Simulation summary

| Crystal | Space group | System | Theory | Remark | Result |
|---|---|---|---|---|---|
| TiCo | Pnma | (010) slab, d_slab = 10.2 Å | SevenNet-l3i5 (machine-learned potential) | - | surface energy 1.65 J/m² |
| ZrGe | Pnma | (110) surface, 3.4 Å film | r2SCAN | - | work function 3.72 eV |
| Hf3ZrO8 | Pm | - | r2SCANh | - | theoretical band gap 4.62 eV |
| V3Cr2 | I4/mmm | - | r2SCAN | - | volume 12.4 Å³ per atom |
| SrPd2Al | Pmmn | (100) slab, d_slab = 8.6 Å | HSE03 | doubtful: it includes the strain energy of another functional's geometry | surface energy 1.00 J/m² |
| Ag6Al | C2/m | (001) surface, 18.8 Å film | mBEEF | - | work function 4.06 eV |
| double perovskite Sr2YSbO6 | - | (010) slab, d_slab = 11.7 Å | HISS+SOC | - | electron affinity 2.53 eV |
| Ti3NbNi4 | I4mm | - | PBEsol | - | density of states within about 0.4 eV of the Fermi level 0.943 states/eV per atom; shear modulus (Hill average) 62.06 GPa; Young's modulus (Hill average) 166.4 GPa; highest zone-centre vibration of the computed cell 283.3 cm⁻¹; energy of mixing from TiNi and NbNi in the P4/nmm structure -25.26 meV/atom; Poisson's ratio (Hill average) 0.341 |
| Sr2Ag3Zn | Fmmm | Ba substituting for Sr (next to 8 Ag and 4 Zn), 1 in 12 | HSE06 | - | density of states within about 0.4 eV of the Fermi level 0.450 states/eV per atom |
| Sr3NiAu | C2/m | (110) slab, d_slab = 12.0 Å | r2SCAN+rVV10 | - | work function 2.67 eV |
| YScAs | P4/nmm | (100) slab, d_slab = 4.1 Å | MS-PBEl | - | work function 3.28 eV |
| Au3AgSn3 | R-3 | (0001) slab, d_slab = 11.5 Å | PBEsol | - | work function 4.32 eV |
| W3MoS4Te4 | - | Se_S defect (site 2 of 2) in a sheet, 1/12 substitution | HSE06 | - | theoretical widest gap near the Fermi level 1.820 eV; theoretical gap between filled and empty levels 1.820 eV |
| Zr4NiCu | I422 | Ta_Zr defect, 1/16 substitution | SevenNet-0 (machine-learned potential) | - | substitution energy 0.29 eV |
| CaAg4P2 | P42/mnm | (001) slab, d_slab = 4.1 Å | PBEsol | - | surface energy 0.85 J/m² |
| Al | P31m | neutral V_Al defect (site 1 of 4), pure-element reservoirs, 54-atom supercell | HSE06 | doubtful: it includes the strain energy of another functional's geometry | formation energy 0.49 eV |